Calculated properties

Cd6S5Se in Cm, neutral S interstitial, 24-atom cell, from the pure elements by PET-OMat-S (machine-learned potential) → formation enthalpy 1.45 eV